Computed values

When an inhibitor layer of butanoic acid (bound by nPrCOOH + OH* → C4H7O2* + H2O) on a-SiO2 (4.1 OH/nm²) (1.45 nm² cell, 0.7 molecules per nm²) is calculated with r2SCAN+rVV10 (remark: one patch of a glass that a learned potential made; the slab has a lower form), the slab E_HOMO (vacuum level = 0) is -7.79 eV and the lowest unoccupied level of the slab relative to vacuum is -1.94 eV.
We ran r2SCAN+rVV10 on the etch step (*Si)SiF3 + H2O(g) → *SiH + SiF3(OH)(g) (H2O breaking the last Si-Si back bond; once the site has reacted with 2 F2) on Si(111), with one F on each top Si atom (1.15 nm² cell) (remark: an adsorbed atom starts beneath the surface; its k-points omit Γ, so the gap may be too wide; may include the relief of strain in an etched pit; other bonds change too) and found that its position of the slab's highest occupied electronic level after the step and loss of any gaseous product (vacuum level set to zero) is -6.88 eV and its position of the slab's lowest empty electronic level after the step and loss of any gaseous product (vacuum level set to zero) is -5.41 eV.